DFT results

crystal, symmetry, method, magnetic moment [μB per atom]
SrBiF₆, Cmme, r²SCAN, 0.00
Na₂Pb₃Se₅, C2/m, r²SCAN, 0.00